With r²SCAN, we obtain for Cu on the Si site in 4H-silicon carbide (at the h site of Si, total magnetic moment 3 μ_B for q = 0 and 2 μ_B for q = -1) a configuration coordinate displacement ΔQ for the 0/-1 transition of 0.74 amu^½ Å and a peak atomic displacement for the 0/-1 charge-state pair of 0.06 angstrom.

With r²SCAN+rVV10, we obtain for one Na atom on a free-standing h-BN sheet, one layer thick, with a 21.8° grain boundary built from 5-7 dislocation cores with B-B bonds (activated state for permeation through the membrane) an energy cost of deforming the sheet of 7.64 eV.

Calculations on one H atom captured by the Ti monovacancy in cubic titanium mononitride (space group Fm-3m, No. 225) with r²SCAN+rVV10 on rescaled r²SCAN geometries (remark: not checked against measurements) yield a log10 of the vacancy-to-host-atom ratio at which half of the hydrogen is trapped at 100 °C of -25.4, a log10 of the vacancy-to-host-atom ratio at which half of the hydrogen is trapped at 400 °C of -14.5 and a log10 of the vacancy-to-host-atom ratio at which half of the hydrogen is trapped at 800 °C of -9.4.

With HSE06 on r²SCAN+rVV10 geometries, we obtain for anatase TiO2 with 1 Al for Ti and 1 Cl for O in 16 formula units (lowest arrangement found, stress-free, space group P1) (remark: not checked against measurements) a calculated band gap E_g of 3.66 eV.

Calculations on O on the N site complexed with Al on the Ga site in wurtzite gallium(III) nitride (space group P63mc, No. 186) (charge +1, atom: O with 1 Al at 1.90 Å and 3 Ga at 2.06 to 2.08 Å, part of the defect) with r²SCAN yield a QTAIM atomic charge of O in the ground state of -1.44 e.

Calculations on AlN, layered hexagonal, buckling suppressed by constraint, Lu dopant on 16.7% of cation sites (in-plane lattice fixed to that of wurtzite (0001) at -1% biaxial strain, one Al40Lu8N48 special quasirandom structure) with r²SCAN (remark: not checked against measurements) yield a cell parameter a of 3.179 angstrom and a c-axis length of 4.657 angstrom.

Calculations on the aqueous species Cu(CH2N5)(H2O)5⁺ (octahedral, doublet, ligand bound by 1 ring N; ligand, in any protonation state: 5-aminotetrazolate) with B3LYP-D4/C-PCM with 12 explicit outer waters (remark: a structure keeps a stray imaginary mode) yield a mean copper–ring nitrogen bond length of 1.991 angstrom, a Cu–water bond distance (avg.) of 2.208 angstrom, a number of hydrogen bonds donated to outer-sphere water molecules of 9 and a number of H-bonds accepted from outer-shell waters of 5.

With ωB97M-V/C-PCM//B3LYP-D4, we obtain for H3PO4-assisted water attack on Si(SiH3)3–Br (molecular model of halogen-etched silicon) with Si–Br bond rupture in aqueous solution (3 additional explicit H₂O, etchant at 1 mol L⁻¹, associative reaction path) (remark: this method missed its lab check; the change with temperature is unreliable; rough, as its top isn't a saddle) a log10 of the pseudo-first-order Eyring rate constant per bond in s⁻¹ at 80 °C and 1 mol/L etchant of 4.6 and a log10 of the pseudo-first-order Eyring rate constant per bond in s⁻¹ at 160 °C and 1 mol/L etchant of 4.4.